DFT results

PBEsol on HSE06 geometries gives the point defect Te_O in baddeleyite-type hafnium(IV) oxide (charge +1, spin 1/2, on the O site with 3 Hf at a mean 2.08 Å, about C1 symmetry, nucleus: Te with 2 O at 2.43 to 2.63 Å and 4 Hf at 2.58 to 2.93 Å, part of the defect and with the most spin) (remark: this charge is never the stable one; the isotropic part lacks core polarization; in a test radical the isotropic part was over 25% off the all-electron value) an isotropic ¹²⁵Te hyperfine coupling a of -88.6 MHz and an anisotropic ¹²⁵Te hyperfine constant b (A∥ = a + 2b) of -663 MHz.
HSE06 gives Al on Si's site next to Te on Si's site in diamond cubic Si (Fd-3m) (charge 0, spin 1/2, about C3v symmetry, nucleus: Te with 3 Si at 2.62 Å and 1 Al at 2.69 Å, part of the defect, 2.62 Å from the atom with the most spin) (remark: the cell is far too small for this state; the isotropic part lacks core polarization; in a test radical the isotropic part was over 25% off the all-electron value) an isotropic ¹²⁵Te hyperfine coupling a of -2421 MHz and an anisotropic ¹²⁵Te hyperfine constant b (A∥ = a + 2b) of -33.6 MHz.